DFT results

Task: estimate the r2SCAN result for interstitial H near the interface of HfO2/SiO2 on Si(110) (0.1 Å into the Si from interface 1, the upper (110) face of Si against SiO2, bonded to 1 O at charge +1, bonded to 1 Si at charge -1, Fermi level at the VBM of Si, against H2 molecules) (remark: one site in one model; its depth differs with its charge; not checked against measurements).
Answer: E_f (q = +1) 0.38 eV

Task: estimate the r2SCAN+rVV10//rev-vdW-DF2 result for CH2OH adsorbed on the (0001) surface of ruthenium precovered with 0.6 p-cymene per nm² (1.59 nm² cell, cymene: p-cymene) (remark: the same calculation in rev-vdW-DF2 missed its lab check on clean surfaces).
Answer: formation energy E_f with respect to gaseous CH4, H2O and H2 0.78 eV

Task: estimate the DD-PBE0 result for the Cl dopant at the O site of amorphous Ga-Zn-O with cation ratio Ga:Zn = 5:1 (O site originally coordinated by three Ga at 1.86, 1.86 and 1.95 Å, Fermi level at the CBM, relative to ½Cl2 and ½O2) (remark: a learned potential made the glass; not checked against measurements; one site in one model; the ion has left its site, so it's more like an interstitial near a neutral vacancy).
Answer: E_f (q = -1) 1.56 eV

Q: What does optB88-vdW//rev-vdW-DF2 give for the Si-terminated HfSi(210) slab with SiH2F adsorbed (bulk axes b < c < a) (remark: the same calculation in rev-vdW-DF2 missed its lab check)?
A: The formation energy E_f with respect to gaseous HF, SiH4 and H2 is -2.06 eV.

Task: estimate the RPBE//rev-vdW-DF2 result for CHCHCCHC adsorbed on tetragonal MoSi2(110) with mixed Mo/Si termination (remark: the same calculation in rev-vdW-DF2 missed its lab check).
Answer: formation energy referenced to gas-phase CH4 and H2 7.10 eV

Q: What does r2SCAN give for interstitial H near the interface of SiO2 on relaxed Si0.25Ge0.75(001) (1.5 Å into the amorphous SiO2 from interface 2, bonded to 1 O at charge +1, bonded to 1 Si at charge -1, Fermi level at the VBM of Si0.25Ge0.75, against H2 molecules) (remark: one site in one model; its depth differs with its charge; not checked against measurements)?
A: The E_f (q = -1) is 1.61 eV.

Q: What does rev-vdW-DF2 give for CH2C adsorbed on Si/Ti-terminated Ti5Si3(0001) (remark: this method missed its lab check; the program warned about an electronic state; an adsorbed atom has sunk below the surface)?
A: The formation energy referenced to gas-phase CH4 and H2 is 1.05 eV.

Task: estimate the rev-vdW-DF2 result for CH2CHCH2 adsorbed on Si-terminated MnP-type RhSi(011) (axes b < a < c) precovered with 10.1 Si per nm² (1.58 nm² surface supercell) (remark: this method missed its lab check on clean surfaces; the surface itself rearranges; an adsorbed state may be short-lived; the search may have missed a lower arrangement of the layer).
Answer: formation energy referenced to gas-phase CH4 and H2 1.88 eV and adsorption energy penalty vs. the clean surface (positive = weaker binding) -0.28 eV